We ran PBEsol on LaGaAl2O6 (P-1) and found that its relative permittivity ε_r (electronic contribution, averaged over directions) is 3.699 and its polarization-averaged long-wavelength refractive index is 1.923.